{"formula": "amorphous SiO2 with 4.1 OH groups/nm²", "case": "C atom (in C6H18N3Sn; bonded to 3 H and N; one of 6 alike) of the adsorbed product of the step O-H* + Sn(NMe2)4 → O-Sn(NMe2)3* + HNMe2, surface concentration Γ = 0.69 nm⁻²", "xc": "HSE06 ΔSCF on r2SCAN+rVV10 geometries", "remark": "its lab check passed, but had no case like this; one small patch, and a learned potential made the glass; the surface is metastable, as it has a lower form; the product may have lower forms", "binding energy Eb of the carbon 1s level with respect to the vacuum level of the surface without adsorbates (calibrated to one measured line) [eV]": 291.44}
{"formula": "HfO2(001) (monoclinic, fluorinated, bridging F: 7.6 nm⁻²)", "case": "C atom (bonded to 3 H and Si; one of 5 alike) of intact adsorbed SiMe3(NHSiMe3), surface concentration Γ = 0.95 nm⁻²", "xc": "PBEsol ΔSCF on r2SCAN+rVV10 geometries", "remark": "its lab check passed, but had no case like this; one of several forms of this termination; the surface is metastable, as it has a lower form", "binding energy Eb of the carbon 1s level with respect to the vacuum level of the surface without adsorbates (calibrated to one measured line) [eV]": 289.72}
{"formula": "hydroxylated monoclinic ZrO2(001) surface (7.5 bridging OH/nm²)", "case": "C atom (in CH3AlCl; bonded to 3 H and Al) of the adsorbed product of the step O-H* + AlMe2Cl → O-AlMeCl* + CH4, surface concentration Γ = 0.93 nm⁻²", "xc": "HSE06 ΔSCF on r2SCAN+rVV10 geometries", "remark": "its lab check passed, but had no case like this; the product may have lower forms", "binding energy Eb of the carbon 1s level with respect to the vacuum level of the surface without adsorbates (calibrated to one measured line) [eV]": 288.02}